{"compound": "LiTa3N4", "space_group": "Pm-3m", "method": "r2SCAN meta-GGA", "formation energy [eV per atom]": -1.22}